Calculated properties

rhombohedral AsHSr (R3m), -0.75% biaxial strain in the (0001) plane by GGA-PBEsol → onset energy of strong light absorption (abs. coeff. 10/μm) 1.653 eV, reflectance R at λ = 589 nm 33.59 %, index of refraction at 589 nm 3.474, imaginary part of the refractive index at 589 nm 0.954, index of refraction at 193 nm 1.669, imaginary part of the refractive index at 193 nm 1.838
YNi2 (Fd-3m) by r²SCAN → DOS within ~0.2 eV of EF 0.470 states/eV per atom
monoclinic Al5Ni2Ti (Cm) by AM05 → calculated band gap Eg 0.00 eV
tetragonal CHfN3V3 (P4/mmm) by r²SCAN → heat of formation -1.12 eV atom⁻¹
Hf2Ni2Au (P4/mbm), -1% biaxial strain in the (100) plane by SG4 → calculated band gap Eg 0.00 eV
tetragonal I (I4/mmm) by optB88-vdW → DOS within ~0.2 eV of EF 0.536 states/eV per atom
Co4PdCu (P-6), -0.8% uniaxial strain along [11-20] by SevenNet-l3i5 (machine-learned potential) → V/N 11.8 Å³/atom
orthorhombic Sc2Te3 (Fddd), +1.5% biaxial strain in the (100) plane by vdW-DF2 → strain energy 2.800 meV/atom, direction-averaged in-plane stress σip (positive for tension) 0.962 GPa